Q: What does B3LYP-D4/C-PCM with 12 explicit outer waters give for [Cu(C2H5O7P2)(H2O)4]- (solvent: water) (square pyramidal, doublet, ligand bound by 1 phosphoryl O, protonated at alcohol O and phosphoryl O; ligand, in any protonation state: 1-hydroxyethane-1,1-diphosphonate)?
A: The average Cu–O(phosphoryl) bond length is 1.940 Å, the d_avg(Cu–OH₂) is 2.128 Å, the no. of H-bonds donated to outer H₂O is 8 and the hydrogen-bond number N_HB (donor: outer waters, acceptor: solute) is 11.

Q: What does transition-state theory on r²SCAN+rVV10 give for the reaction [C5H4N]* + Hf(MeCp)2Me(OMe) → Me* + [C5H4N]Hf(MeCp)2(OMe)* (Hf(MeCp)2Me(OMe) = methoxo(methyl)bis(methylcyclopentadienyl)hafnium) at a full inhibitor layer of pyridine (bound by pyridine → C5H4N* + ½ H2; 4.7 per nm²), less one molecule per cell, on bare Cu(111) (1.48 nm² cell, gas at 10 Pa) (remark: not checked against measurements; from a constrained structure, not a true saddle; the final products' energy is unknown; with estimated vibrations)?
A: The log10 of net reaction events per site per second at 150 °C, disregarding competing reactions is -24.2, the log10 of net reaction events per site per second at 250 °C, disregarding competing reactions is -20.0 and the log10 of net reaction events per site per second at 350 °C, disregarding competing reactions is -17.1.

Q: What does optB88-vdW//r²SCAN+rVV10 give for the reaction [C2H3O2]* + MoO2Cl2 → Cl* + [C2H3O2]MoO2Cl* at a full inhibitor layer of acetic acid (bound by AcOH + OH* → C2H3O2* + H2O; 3.9 per nm²), less one molecule per cell, on a-Ta2O5 (4.7 OH/nm²) (1.27 nm² cell) (remark: not checked against measurements; in the adsorbed product the ligand only bridges to the surface; one patch of a glass that a learned potential made; the slab has a lower form)?
A: The reaction energy from the separated reactants to the adsorbed products is -1.21 eV.

Q: What does r2SCAN give for the Ti_i defect in monoclinic HfO2 (#14) (net spin 1 μB at charge +3 and 0 μB at charge +2) (remark: the spin is unsure; such values missed their lab check)?
A: The free-to-bound emission linewidth at 0 K (electron capture in charge state +3) is 0.45 eV.

Q: What does r2SCAN give for H at the Σ17 (530)[001] symmetric tilt grain boundary in bcc Mo (interstitial, 1.15 solute atoms per nm²)?
A: The minimum H-Mo internuclear distance is 1.96 Å, the QTAIM (Bader) atomic charge of the H solute is -0.49 e and the expansion normal to the boundary relative to the clean boundary is 0.02 Å.

Task: estimate the ωB97X-D3(BJ) result for gaseous VH2⁺ (quintet, rearranged, cation of: vanadium dihydride).
Answer: shortest d(V–H) 2.091 Å and ∠H–V–H 21 deg

Task: estimate the r²SCAN+rVV10 result for initially bare Si(100), with buckled dimers (p(2×2)), after adsorbing 8.5 H per nm² (1.18 nm² cell) (remark: a rebuilt layer, which a real surface needn't reach).
Answer: initial mean Bader charge of surface Si later bonded to 1 added H -0.01 e, ⟨q_Bader⟩ after modification, surface Si coordinated by 1 added H 0.68 e, d_bb(Si–Si), mean over intact back bonds, before modification, surface Si bonded to 1 added H 2.352 Å and mean d(Si–Si) of intact back bonds, post-modification, surface Si with 1 added H 2.376 Å

Task: estimate the scalar-relativistic ωB97M-V result for a pair of neutral Ti and Ga atoms in vacuum (lowest electronic state found, relative to the separate atoms) (remark: not checked against measurements).
Answer: interaction energy at a separation of 2 Å 0.818 eV and interaction energy at a separation of 2.2 Å -0.243 eV

Task: estimate the r²SCAN+rVV10//rev-vdW-DF2 result for the reaction Co(acac)* + H* → Co* + Hacac* on Al/Co-terminated CoAl(110) (Hacac: acetylacetone (enol), acac: acetylacetonate) (remark: the same calculation in rev-vdW-DF2 missed its lab check; the energy of spin polarization is rev-vdW-DF2's; the program warned about an electronic state; may be too high, as its change with spin is borrowed; only an estimate, as no saddle converged; the slab's lower magnetic state isn't used).
Answer: barrier height from the separately adsorbed reactants 2.71 eV

Task: estimate the r²SCAN+rVV10 result for the reaction Ti-O + NH3 → Ti-NH2 + H-O of one molecule with one Ti-O bond in TiO2 in the amorphous state (at one 1.79 Å bond picked for a low product, with the attacked Ti bonded to 5 O, and the leaving O to 2 Ti at an angle of 138° to the bond) (remark: not checked against measurements; a learned potential made the glass; other bonds change too; the search is unsure in glasses with a metal).
Answer: encounter complex energy relative to the infinitely separated molecule and glass -0.76 eV

Q: What does TASK on r²SCAN geometries give for 4H-SiC (P63mc) at a substitutional As doping level of 7.6×10²⁰/cm³ (1.56% of C lattice sites) (periodic array of neutral dopants, site beside 4 Si (hexagonal), at the undoped r2SCAN lattice, site symmetry 3m, no spin-orbit coupling) (remark: not checked against measurements; another form is close in energy, and other methods may prefer it; the Fermi level is uncertain)?
A: The Fermi level position above the CBM is 0.350 eV.

Task: estimate the LAK on r²SCAN geometries result for a Zn atom (bonded to 4 O; 3.16 Å from the defect) at an O vacancy (charge 0; the missing O was bonded to 2 In, 1 Ga and 1 Zn; nearest metals Ga at 1.4 Å, In at 2.0 Å, Zn at 2.5 Å, In at 2.7 Å and Zn at 3.2 Å) in InGaZnO4 in the amorphous state (remark: such values missed their lab check; a learned potential made the glass).
Answer: electric quadrupole interaction constant C_Q(⁶⁷Zn) 16.4 MHz

Task: estimate the r2SCAN result for a nearest-neighbor C_i–H_i pair in C (#227) (charge -1, Cs symmetry, local vibrational mode: the highest of 7 found about its light atoms, mainly a stretch of C-H).
Answer: change in harmonic wavenumber upon deuteration at the defect's H site -1025.8 cm⁻¹, harmonic H/D frequency ratio with the defect's H replaced by D 1.370 and change in harmonic wavenumber when the defect's carbon-12 atom is replaced by carbon-13 -8.8 cm⁻¹

Q: What does optB88-vdW//rev-vdW-DF2 give for SiF* on Si-terminated IrSi(011) (setting with b < a < c) (remark: the same calculation in rev-vdW-DF2 missed its lab check)?
A: The ΔE_f (vs. HF(g), SiH4(g), H2(g)) is -2.09 eV.

Q: What does r²SCAN with spin–orbit coupling + Boltzmann transport with a constant mean free path give for LaOsSi3 (I4mm) (r2SCAN structure) (remark: the same calculation in r2SCAN missed its lab check)?
A: The 295 K Hall concentration (unsigned, from the mean Hall coefficient) is 4.19 ×10²² cm⁻³ and the Hall mobility per nm of mean free path at 295 K is 0.829 cm²/Vs.

Task: estimate the r²SCAN+rVV10 result for the tetragonal (P42/nmc) phase of ZrO2 doped with Gd on 6.25% of cation sites, with 1.56% of the O sites vacant for charge compensation (clamped to the polar phase's (001) plane at +3% biaxial strain, in its own lowest orientation, one quasi-random Zr30Gd2O63 cell) (remark: the tetragonal cell is distorted, and is tetragonal only on average).
Answer: ρ 5.835 g/cm³ and effective polar phonon frequency 258 cm⁻¹